GGA-PBEsol gives NbN (niobium nitride) (Fm3̄m) ((111) biaxial tension, equal in-plane strains, zero out-of-plane normal stress) (remark: not checked against measurements; in r2SCAN the structure is unstable, or nearly so, even before it's strained; earlier instabilities weren't tested) a biaxial σ_ideal (true stress, first peak) of 36.2 GPa and a nominal equibiaxial strain at the stress maximum of 13 %.
r²SCAN predicts that CdTe (cadmium telluride) (F4̄3m) ((111) biaxial tension, equal in-plane strains, zero out-of-plane normal stress) (remark: not checked against measurements; in r2SCAN an instability sets in before the peak) has a biaxial σ_ideal (true stress, first peak) of 6.71 GPa, a nominal equibiaxial strain at the stress maximum of 20 % and a ratio of theoretical strength to biaxial modulus (σth/M) of 0.093.